Calculated properties

Within rev-vdW-DF2, tetragonal Hf2Sn(001) [#139] (4.8 Å film) is found to have a density of states within about 0.2 eV of the Fermi level of 1.462 states/eV per atom.
A freestanding sheet of monoclinic TiSnS3Se [#8] (2 layers) was studied in GAM (remark: doubtful), where its work function equals 6.25 eV.